First-principles data

DFT-LDA predicts that wurtzite AlN co-doped with Zn (8.33% of cation sites) and Hf (8.33% of cation sites) (σ = 0, monodomain, single SQS configuration, Al₄₀Zn₄Hf₄N₄₈) (remark: the same calculation in r2SCAN+rVV10 missed its lab check) has a piezoelectric constant d33 of 9.1 pm/V, a piezoelectric constant d31 of -3.7 pm/V, a piezoelectric constant d15 of -3.4 pm/V and a piezoelectric constant d33,f of a clamped film (along c) of 6.20 pm/V.

rev-vdW-DF2//r²SCAN+rVV10 gives MoOCl₄/a-SiO₂ (4.1 F nm⁻²) (coverage 0.69 per nm², reacted: split into MoOCl3 (on O) and Cl (on Si), 1 Mo-Cl bond opened) (remark: not checked against measurements; one small patch, and a learned potential made the glass; the surface is metastable, as it has a lower form; other products may be lower) a reactive adsorption energy from the gas (negative if exothermic) of -0.80 eV.

PBE0-D3(BJ)/SMD//B3LYP-D4 predicts that aqueous H₂O₂ oxidation of the Ge–H bond in the SiGe model cluster Ge(SiH₃)₂(OH)–H (3 additional explicit water molecules, 1 M etchant, single-step oxidation) (remark: this method missed its lab check; B3LYP-D4 and ωB97M-V disagree, so the saddle may be misplaced; ωB97M-V's barriers for Ge and SiGe are far above those from measured etch rates) has a Gibbs energy barrier at 25 °C (largest rise from the reactants or any minimum reached first) of 119.6 kJ/mol and a log10 of the Eyring rate per bond in s⁻¹ (25 °C, 1 mol/L of etchant) of -8.2.

r²SCAN+rVV10 predicts that a B atom (bonded to 3 F, and to O of the surface) of intact adsorbed BF3 on bare alpha-Al₂O₃ (0001) (surface coverage 0.73 nm⁻²) (remark: partly dissociated, with a bond stretched by over 18%) has a shortest bond length B-F of 1.34 Å, a longest bond length B-F of 1.63 Å, a bond length B-O (to the surface) of 1.49 Å and a height above the adsorbate-free surface's top heavy atom of 1.6 Å.

r2SCAN meta-GGA gives a Ga atom (bonded to 5 O; 2.45 Å from the defect) at interstitial H (charge -1; as a hydroxyl; nearest metals Zn at 2.3 Å, Ga at 2.4 Å, Zn at 2.9 Å, In at 2.9 Å and Ga at 3.0 Å) in amorphous 1:2:1 indium-gallium-zinc oxide (remark: such values missed their lab check; a learned potential made the glass; metals trap two of the electrons, and in HSE06 such forms are almost never as stable as charge +1; includes a lasting rearrangement of the glass) a quadrupole coupling C_Q of ⁷¹Ga of -13.6 MHz and a field-gradient asymmetry η of 0.84.

HSE06 hybrid DFT gives the Fᵢ defect in zinc-blende Si₀.₅Ge₀.₅ in F4̄3m (an ordered alloy, charge 0, spin 1/2, about Cs symmetry, nucleus: Si with 4 Ge at 2.36 to 2.40 Å, 2.36 Å from the atom with the most spin, mean of 3 alike) (remark: this charge is never the stable one) a net spin on the atom (in its Voronoi cell) of 0.047 electrons, a net s spin on the atom (in its PAW sphere) of 0.009 electrons, a net p spin on the atom (in its PAW sphere) of 0.007 electrons and a net d spin on the atom (in its PAW sphere) of 0.003 electrons.

r²SCAN+rVV10 gives the (101̄0) surface of wurtzite ZnO with 8.9 HBr per nm² adsorbed on the bare surface (simulation cell with a 1.34 nm² cross-section parallel to the surface) (remark: a rebuilt layer, which a real surface needn't reach) a mean Bader charge before the modification (surface Zn bonded to 1 Br of the added atoms) of 1.24 e, a mean Bader charge after the modification (surface Zn bonded to 1 Br of the added atoms) of 1.25 e, a mean length of the intact back bonds to O before the modification (surface Zn bonded to 1 Br of the added atoms) of 1.888 Å and a mean length of the intact back bonds to O after the modification (surface Zn bonded to 1 Br of the added atoms) of 2.009 Å.

HSE06 on r²SCAN geometries predicts that an O atom (bonded to 1 In and 3 Zn; 3.29 Å from the defect) at an O vacancy holding two H (charge +2; as one H on metal and a hydroxyl; the missing O was bonded to 1 In, 1 Ga and 1 Zn; nearest metals Ga at 2.1 Å, Zn at 2.5 Å, In at 2.7 Å, Zn at 3.3 Å and Ga at 3.5 Å) in amorphous 1:3:6 indium-gallium-zinc oxide (remark: such values missed their lab check; a learned potential made the glass) has a quadrupole coupling C_Q of ¹⁷O of 2.53 MHz.

scalar-relativistic Hartree-Fock predicts that the sodium–cadmium neutral-atom pair in isolation (lowest electronic state found, relative to the separated-atom limit) (remark: not checked against measurements) has an interaction energy (0.5 Å apart) of 1037.1 eV, an interaction energy (0.6 Å apart) of 590.0 eV, an interaction energy (0.7 Å apart) of 356.1 eV, an interaction energy (0.8 Å apart) of 226.4 eV, an interaction energy (0.9 Å apart) of 149.0 eV and an interaction energy (1 Å apart) of 97.71 eV.

HSE06 on r²SCAN+rVV10 geometries predicts that a freestanding (100)-oriented antipolar Pbca ZrO₂ thin film with a thickness of 6 cation layers (top and bottom surfaces each with 1 O swapped for as many NH per 27 Å², Miller indices of the 10.1 × 5.3 × 5.1 Å cell) (remark: not checked against measurements; sensitive to the arrangement of H; the k-mesh can miss a band edge) has an ionisation energy (mean of both faces) of 6.25 eV, an electron affinity (mean of both faces) of 2.46 eV and a theoretical band gap (counting any surface states) of 3.78 eV.

harmonic transition-state theory on RPBE//rev-vdW-DF2 predicts that the surface reaction SiCl₃F* → SiCl₃* + F* on the Si-terminated PtSi(011) surface (axes b < a < c) has a log10 of the backward rate constant in s⁻¹ (300 °C, per site at unit coverages) of -7.4 and a log10 of the reaction probability per collision from the gas (300 °C) of -15.6.

ωB97X-D3(BJ) gives gaseous BMe2(iPr)⁺ (doublet, cation of: isopropyldimethylborane) a zero-point energy of 4.577 eV.

r²SCAN+SOC + Boltzmann transport with a constant mean free path gives SrPdIn4 in Cmcm (r2SCAN structure, axes a < c < b) (remark: the same calculation in r2SCAN missed its lab check) an apparent carrier density from the size of the mean Hall coefficient at 295 K of 5.81 ×10²² cm⁻³ and a Hall mobility at 295 K per nm of mean free path of 0.619 cm²/(V s).

r²SCAN on HSE06 geometries gives the Au(Hf) defect in monoclinic HfO₂ (charge 0, spin 1/2, about C1 symmetry, nucleus: O with 1 Au at 1.98 Å and 2 Hf at 2.09 to 2.13 Å, 2.77 Å from the atom with the most spin) (remark: this charge is never the stable one; in a test radical the isotropic part was over 25% off the all-electron value) an isotropic ¹⁷O hyperfine coupling a of -6.13 MHz and an axial ¹⁷O hyperfine coupling b (A∥ = a + 2b) of -3.66 MHz.

r2SCAN meta-GGA predicts that a freestanding 1.11-nm-thick (0001)-oriented thin film of molybdenum phosphide MoP in P6̄m2 (7 atomic layers, symmetric P termination) has a relaxed interlayer spacing (layers 1 and 2 from the top) of 1.539 Å, a relaxed interlayer spacing (layers 2 and 3 from the top) of 1.634 Å and a relaxed interlayer spacing (layers 3 and 4 from the top) of 1.568 Å.

ωB97M-V//PBE0-D3(BJ) gives the gas-phase reaction InBr3(py) → InBr3 + pyridine (py: pyridine) (remark: this method missed its lab check) a bond dissociation enthalpy at 298 K of 127.3 kJ/mol, a Gibbs energy of reaction at 298 K and 1 bar of 82 kJ/mol, a Gibbs energy of reaction at 500 K and 1 bar of 48 kJ/mol and a Gibbs energy of reaction at 700 K and 1 bar of 14 kJ/mol.